ordered Si₂.₅Ge₀.₅P₄ in No. 6
functional: DFT-PBE
formation enthalpy: 0.02 eV per atom